BiNaO₆Ti₂ (space group C2/m, #12) by MACE-MPA-0 (machine-learned potential) -> volume 15.9 Å³ per atom